Calculated properties

B migration along the fcc Cu Σ11 (113)[1-10] symmetric tilt GB; DFT (r2SCAN) (remark: this method missed its lab check); E(substitutional B) − E(most stable B state there) 0.99 eV; energy of the B interstitial relative to the lowest-energy B configuration there 0.00 eV
B diffusion along the Si-terminated 3C-SiC(111)/Ir(111) coincidence interface, 4:3 surface unit cells, twist angle 30°, in-plane strain in SiC of 1.9% and 1.9%; DFT (PBEsol) (remark: the same calculation in r2SCAN missed its lab check; an idealized interface); E(substitutional B) − E(most stable B state there) 1.42 eV; energy of the B interstitial relative to the lowest-energy B configuration there 0.00 eV
B diffusion along the coincidence interface of W(001) with TiN(001), 8:9 surface unit cells, twist angle 45°, in-plane strain in TiN of -0.2% and -0.2%; RPBE (remark: the same calculation in r2SCAN missed its lab check; an idealized interface); E(substitutional B) − E(most stable B state there) 0.90 eV; energy of the B interstitial relative to the lowest-energy B configuration there 0.00 eV
interfacial diffusion of B along the Ti-terminated Ir(111)–TiN(111) coincidence boundary, 16:13 surface unit cells, twist angle 13.9°, in-plane strain in TiN of 0.8% and 0.8%; DFT (r2SCAN) (remark: this method missed its lab check; an idealized interface); E(substitutional B) − E(most stable B state there) 0.92 eV; energy of the B interstitial relative to the lowest-energy B configuration there 0.00 eV